Calculated properties

Task: estimate the r2SCAN+rVV10 result for initially bare RuAl(110), after adsorbing 4.0 H per nm² (1.00 nm² cell) (remark: from a provisional projection; r2SCAN+rVV10's magnetism here may be an artefact).
Answer: average ICOHP of the H-Ru bonds for added H coordinated to 2 Ru -1.84 eV and average H–Ru ICOBI of added H atoms coordinated to 2 Ru 0.26